Computed values

Compound	Space group	System	Method	Remark	Result
Fe4Co4PtNi	Amm2	-1.5% uniaxial strain along [001]	GGA-PBEsol	-	calculated band gap 0.00 eV
CaMg	Pnma, orthorhombic	-	HSE	-	formation energy -0.02 eV per atom
Bi$_3$RuFe$_2$O$_9$	P$\bar{3}$m1, trigonal	-	GGA-PBEsol	doubtful	volume 11.6 Å³ per atom
Mg2Zn2SeTe3	P-4m2	-	PBEsol+D3(BJ)	-	calculated band gap 1.72 eV